DFT results

According to DFT (r2SCAN), IrAl₃ (P6₃/mmc) (structure type Na₃As, tensile axis ∥ [21̄1̄0], other σij = 0) (remark: this method missed its lab check; in r2SCAN an instability sets in before the peak) has an ideal tensile strength (first peak of the true stress) of 22.8 GPa and a ratio of the ideal strength to the Young's modulus of 0.173. At the RPBE level, barium fluoride (Fm3̄m) (C1 (fluorite) structure, fully relaxed tensile deformation in the [110] direction) (remark: the same calculation in r2SCAN missed its lab check; in r2SCAN an instability sets in before the peak) shows an ideal tensile strength (first peak of the true stress) of 5.59 GPa. At the DFT (r2SCAN) level, the (101)[010] symmetric tilt grain boundary in C11b MoSi2 (pulled along its normal at 0 K with the lateral lattice held, 30-site bicrystal 3.2 Å across at its narrowest with boundaries 15 Å apart, 450 eV cutoff) (remark: not checked against measurements; usually a few % past an instability) shows an ideal tensile strength (the highest normal stress) of 41.0 GPa. At the DFT (r2SCAN) level, an ordered alloy with C substituting for 1 of 8 N atoms in aluminum nitride (P6₃mc) (wz-Al₈N₇C, charge-neutral, SG Cm, stretched along [0001] under uniaxial stress conditions) (remark: not checked against measurements; the structure may change to another form before the highest stress; the cell distorts with no load, and only one orientation of that was followed; earlier instabilities weren't tested; the guest probably rearranges at a first, lower peak) shows an ideal tensile strength (a later, higher peak of the true stress) of 40.2 GPa. At the RPBE level, scandium trialuminide (Pm3̄m) (L12 phase, under P = 4 GPa, tensile loading along [111], remaining stress components relaxed, stress and strain referred to the hydrostatically compressed state) (remark: not checked against measurements; in r2SCAN an instability sets in before the peak) shows an ideal tensile strength (first peak of the true stress) of 18.0 GPa and an engineering tensile strain at the peak stress of 30 %. According to HSE06 on r2SCAN geometries, cadmium sulfide (P6₃mc) (wurtzite-type, stretched along [21̄1̄0] with transverse and shear stresses relaxed to zero) (remark: the same calculation in r2SCAN missed its lab check) has an ideal tensile strength (estimated at r2SCAN's peak strain) of 7.57 GPa. According to HSE06 on r2SCAN geometries, germanium nitride (P6₃/m) (β-Si₃N₄ type, [21̄1̄0] tension, other stress components relaxed) (remark: the same calculation in r2SCAN missed its lab check) has an ideal tensile strength (estimated at r2SCAN's peak strain) of 41.6 GPa. According to HSE06 on r2SCAN geometries, indium arsenide (F4̄3m) (tensile axis ∥ [210], all other σij = 0) (remark: the same calculation in r2SCAN missed its lab check; a rough estimate, from a coarse k-mesh) has an ideal tensile strength (estimated at r2SCAN's peak strain) of 10.9 GPa.